At the DFT-PBEsol level, Na<sub>2</sub>AlInH<sub>8</sub> [Amm2] shows a v<sub>t</sub> (polycrystal) of 1.839 km s⁻¹ and a Θ<sub>D</sub> (elastic) of 255.5 K.

According to DFT-PBEsol, KHgBiBr3Cl3 [P1] (remark: doubtful: it relaxed to a cell whose proportions differ from the given one's by over 8%) has a v<sub>t</sub> (polycrystal) of 0.955 km s⁻¹ and a Θ<sub>D</sub> (elastic) of 98.64 K.

According to MACE-MPA-0 (machine-learned potential), Zn2HfSnO6 [R3] has a v<sub>t</sub> (polycrystal) of 2.149 km s⁻¹ and a Θ<sub>D</sub> (elastic) of 317.0 K.

According to PET-OMAD-S (machine-learned potential), Hg₂CdTeSSe [P2₁] has a v<sub>t</sub> (polycrystal) of 1.388 km s⁻¹ and a Θ<sub>D</sub> (elastic) of 151.4 K.

At the DFT-PBEsol level, Cs<sub>2</sub>Sb<sub>2</sub>STe<sub>2</sub>Se [P1] shows a v<sub>t</sub> (polycrystal) of 0.935 km s⁻¹ and a Θ<sub>D</sub> (elastic) of 90.70 K.

At the DFT-HSE06 level, Sc<sub>2</sub>Se<sub>2</sub>Te [Immm] shows a v<sub>t</sub> (polycrystal) of 2.546 km s⁻¹ and a Θ<sub>D</sub> (elastic) of 280.1 K.

According to DFT-PBEsol, InFeVBr<sub>6</sub> [P312] (remark: not the ground state) has a v<sub>t</sub> (polycrystal) of 1.381 km s⁻¹ and a Θ<sub>D</sub> (elastic) of 149.8 K.

According to DFT-PBEsol, Al<sub>2</sub>ZrO<sub>5</sub> [Cmcm] has a v<sub>t</sub> (polycrystal) of 4.317 km s⁻¹ and a Θ<sub>D</sub> (elastic) of 642.9 K.

According to PET-MAD-S 1.6 (machine-learned potential), Ag2Hg4B2Se3S5 [P1] has a v<sub>t</sub> (polycrystal) of 1.750 km s⁻¹ and a Θ<sub>D</sub> (elastic) of 208.9 K.

According to PET-OMat-S (machine-learned potential), Ni<sub>9</sub>Fe<sub>2</sub>Sn [Immm] has a v<sub>t</sub> (polycrystal) of 2.927 km s⁻¹ and a Θ<sub>D</sub> (elastic) of 429.8 K.

According to SevenNet-l3i5 (machine-learned potential), Lu<sub>4</sub>O<sub>4</sub>H<sub>3</sub>F [Pm] has a v<sub>t</sub> (polycrystal) of 2.433 km s⁻¹ and a Θ<sub>D</sub> (elastic) of 354.1 K.

At the B3LYP level, Ba2Sr2AsSe2I [P2/m] shows a v<sub>t</sub> (polycrystal) of 2.086 km s⁻¹ and a Θ<sub>D</sub> (elastic) of 205.4 K.

According to DFT-PBEsol, La2TlO4F [C2/m] has a v<sub>t</sub> (polycrystal) of 2.440 km s⁻¹ and a Θ<sub>D</sub> (elastic) of 333.7 K.

At the DFT-PBEsol level, In₂TeSSe [Cc] shows a v<sub>t</sub> (polycrystal) of 1.390 km s⁻¹ and a Θ<sub>D</sub> (elastic) of 141.6 K.

According to DFT-PBEsol, CdHgZn<sub>2</sub>TeSe<sub>3</sub> [Cm] has a v<sub>t</sub> (polycrystal) of 1.760 km s⁻¹ and a Θ<sub>D</sub> (elastic) of 196.9 K.

At the PET-OMat-S (machine-learned potential) level, LiCuGa<sub>2</sub>Se<sub>2</sub>S<sub>2</sub> [C2] shows a v<sub>t</sub> (polycrystal) of 2.537 km s⁻¹ and a Θ<sub>D</sub> (elastic) of 304.3 K.

At the PET-OMat-S (machine-learned potential) level, Ca<sub>3</sub>AlGaAs<sub>4</sub> [C2] shows a v<sub>t</sub> (polycrystal) of 2.653 km s⁻¹ and a Θ<sub>D</sub> (elastic) of 301.3 K.

According to SevenNet-0 (machine-learned potential), Lu3Cu2AgO6 [C2/m] has a v<sub>t</sub> (polycrystal) of 1.868 km s⁻¹ and a Θ<sub>D</sub> (elastic) of 254.6 K.

According to DFT-PBEsol, HfTaAl<sub>2</sub> [Cmmm] has a v<sub>t</sub> (polycrystal) of 2.645 km s⁻¹ and a Θ<sub>D</sub> (elastic) of 340.0 K.

According to DFT-PBEsol, Ac<sub>3</sub>LuO<sub>4</sub>Se<sub>2</sub> [Cm] has a v<sub>t</sub> (polycrystal) of 2.301 km s⁻¹, a Θ<sub>D</sub> (elastic) of 277.7 K and a directionally averaged hole effective mass (harmonic mean) of 1.066 m₀.

At the DFT-PBEsol level, Ge2Sn3 [Imma] shows a v<sub>t</sub> (polycrystal) of 2.152 km s⁻¹ and a Θ<sub>D</sub> (elastic) of 230.0 K.

At the DFT-PBEsol level, BaMgTe<sub>2</sub> [Pnma] shows a v<sub>t</sub> (polycrystal) of 1.709 km s⁻¹ and a Θ<sub>D</sub> (elastic) of 172.5 K.

At the SevenNet-0 (machine-learned potential) level, AcAg2BSeS3 [P1] shows a v<sub>t</sub> (polycrystal) of 1.740 km s⁻¹ and a Θ<sub>D</sub> (elastic) of 211.0 K.

According to DFT-PBEsol, MgZn<sub>5</sub>CdSe<sub>7</sub> [Cm] has a v<sub>t</sub> (polycrystal) of 2.155 km s⁻¹ and a Θ<sub>D</sub> (elastic) of 250.5 K.